Computed values

[r²SCAN] chalcopyrite beryllium silicon nitride, Hᵢ (remark: in a cell of 24 atoms, may include the filling of a band): binding energy E_b of one inserted H atom = -3.45 eV
[HSE] Y₃ScS₆ (yttrium scandium sulfide) (P2₁/m): calculated E_g = 1.4 eV
[r²SCAN] LuMo(PO₄)₃ (01-12) surface (R3c) (remark: may be polar): surface energy per unit area = 0.9 J/m²
[r²SCAN] Mg₃C₄H₄I₆ (P-3): mass density = 3.70 g cm⁻³, E_hull (compound itself excluded from the hull) = 33 meV atom⁻¹, cohesive energy (E_coh) = 3.78 eV/atom
[GGA-PBEsol] ScTiGe (scandium titanium germanide) (P4/nmm): average vacancy-set energy = 2.45 eV
[r²SCAN+U+rVV10] Cs₂Y₂Ti₃O₁₀ (cesium yttrium titanium oxide) (P-1): heat of formation = -3.3 eV/atom
[r²SCAN] Mg₂VO₃ (magnesium vanadium oxide) (I4/mmm): maximum local magnetic moment = 2.12 μ_B, magnetization = 0.00 T, energy of the lowest non-ferromagnetic order relative to the ferromagnetic state = -253 meV per magnetic atom
[r²SCAN] CoNi6N (R-3), (3-2-12) surface: work function φ = 4.8 eV
[r²SCAN+rVV10] intermetallic Mg₂CoGa (P6₃/mmc): bulk modulus = 72 GPa
[r²SCAN+rVV10] Nb₃SeS₃ (Cm): magnetic moment = 0.0 Bohr magnetons per atom
[HSE06+D3] GaClF₂ (C2/m): calculated E_g = 5.5 eV
[r²SCAN] NaSn₂I₃Br₂ (Cmcm): bulk modulus = 12 GPa
[r²SCAN+rVV10] NiIrSb2 (Pnnm): heat of formation = -0.3 eV/atom
[r²SCAN+rVV10] intermetallic ZnSnBi₂ (I-42d): magnetic moment = 0.0 Bohr magnetons per atom
[r²SCAN+rVV10] HgMo2Te4 (P-6m2): magnetic moment = 0.0 Bohr magnetons per atom
[r²SCAN+rVV10] intermetallic PdCu₂Be₆ (R-3m): V/N = 9 Å³ per atom